{"formula": "bare tetragonal SrTiO3(001), SrO-ended", "case": "ordered monolayer of the phosphonic acid C18H39O3P (R-PO(OH)2 → RPO3H* + H*, R = octadecyl, H* on a surface anion), molecules packed at 4.95 per nm², 3 to a cell", "xc": "optB88-vdW on rev-vdW-DF2 geometries", "remark": "not checked against measurements", "grafting energy per molecule from the vapour onto the ungrafted surface (favourable when negative) [eV]": -4.98}
{"formula": "pristine (110) surface of rutile GeO2", "case": "ordered monolayer of the sulfonic acid C18H38O3S (R-SO3H → RSO3* + H*, R = octadecyl, H* on a surface anion), molecules packed at 3.74 per nm², 2 to a cell", "xc": "BEEF-vdW on rev-vdW-DF2 geometries", "remark": "not checked against measurements; sensitive to the slab's thickness", "grafting energy per molecule from the vapour onto the ungrafted surface (favourable when negative) [eV]": -2.57}
{"formula": "pristine Ta-terminated θ-TaN (0001) surface", "case": "ordered monolayer of the carboxylic acid C11H5F17O2 (R-COOH → RCOO* + ½ H2, R = 1H,1H,2H,2H-perfluorodecyl), molecules packed at 2.69 per nm², 1 to a cell", "xc": "r²SCAN+rVV10 on rev-vdW-DF2 geometries", "remark": "not checked against measurements; the uncoated surface has a lower, rebuilt form; a carboxylate has bent over, and binds through its carbon too", "grafting energy per molecule from the vapour onto the ungrafted surface (favourable when negative) [eV]": -4.62}
{"formula": "bare hexagonal La2O3(0001)", "case": "ordered monolayer of the thiol C4H10S (R-SH → RS* + H*, R = butyl, H* on a surface anion), 3.74 molecules per nm², 2 per cell", "xc": "BEEF-vdW on rev-vdW-DF2 geometries", "remark": "not checked against measurements; includes a rearrangement of the surface", "grafting energy per molecule from the vapour onto the ungrafted surface (favourable when negative) [eV]": -1.31}
{"formula": "pristine RuAl(110)", "case": "ordered monolayer of the thiol C2H6S (R-SH → RS* + ½ H2, R = ethyl), molecules packed at 3.99 per nm², 1 to a cell", "xc": "r²SCAN+rVV10 on rev-vdW-DF2 geometries", "remark": "not checked against measurements; r2SCAN+rVV10's magnetism here may be an artefact", "grafting energy per molecule from the vapour onto the ungrafted surface (favourable when negative) [eV]": -2.39, "substrate work function before coating [eV]": 4.81}
{"formula": "clean Al(111)", "case": "ordered monolayer of the phosphonic acid C12H11O3P (R-PO(OH)2 → RPO3H* + ½ H2, R = biphenyl-4-yl), molecules packed at 4.84 per nm², 2 to a cell", "xc": "BEEF-vdW on rev-vdW-DF2 geometries", "remark": "not checked against measurements; a thicker slab binds a little more weakly", "grafting energy per molecule from the vapour onto the ungrafted surface (favourable when negative) [eV]": -2.34}
{"formula": "bare TiN(100)", "case": "ordered monolayer of the alcohol C18H38O (R-OH → RO* + ½ H2, R = octadecyl), 3.74 molecules per nm², 1 per cell", "xc": "BEEF-vdW on rev-vdW-DF2 geometries", "remark": "not checked against measurements", "grafting energy per molecule from the vapour onto the ungrafted surface (favourable when negative) [eV]": -2.38, "substrate work function before coating [eV]": 3.15}
{"formula": "clean Rh(111)", "case": "ordered monolayer of the amine C10H6F17N (R-NH2 → RNH2*, R = 1H,1H,2H,2H-perfluorodecyl), molecules packed at 2.68 per nm², 1 to a cell", "xc": "optB88-vdW on rev-vdW-DF2 geometries", "remark": "not checked against measurements", "grafting energy per molecule from the vapour onto the ungrafted surface (favourable when negative) [eV]": -2.39}